At the HSE06 level, the nitrogen-gallium pair (N_i–Ga_Al) in wurtzite AlN (P63mc) (charge +2, spin 1/2, about C1 symmetry, nucleus: Al with 5 N at 1.85 to 2.27 Å, 1.94 Å from the atom with the most spin) (remark: the isotropic part lacks core polarization) shows a principal ²⁷Al hyperfine coupling of smallest magnitude of 0.21 MHz, an aluminum-27 A-tensor principal value ranked second by magnitude of 0.46 MHz and a ²⁷Al principal hyperfine constant A_ii (largest in magnitude) of 10.7 MHz.